First-principles data

Within r²SCAN, trigonal In$_2$Zr$_4$CP [P-3m1, trigonal] is found to have a bare Drude plasma energy of 3.00 eV, a smallest principal Drude plasma energy ħω_p of 2.03 eV, a lowest plasmon energy of 16.26 eV, an absorptance averaged over the solar spectrum in the opaque limit of 47 %, a fraction of daylight transmitted by a 10-nm-thick film of 24 % and a bandwidth of hyperbolic dispersion of 0.00 eV.
Within r²SCAN, TaRuRhAl [F-43m] is found to have a Ta atomic magnetic moment μ(Ta) of 0.05 μ_B, a Ru atomic magnetic moment μ(Ru) of 0.30 μ_B and a Rh atomic magnetic moment μ(Rh) of 0.36 μ_B.